Computed values

rhombohedral BiLuAg₂S₄ [R-3m, No. 166] was studied in r2SCAN+rVV10, where its magnetic moment equals 0.00 Bohr magnetons per atom.
Within r2SCAN+rVV10, monoclinic SbAsO₄ [P2₁/m, No. 11] is found to have a modulus of rigidity of 21 GPa and an elastic modulus of 53 GPa.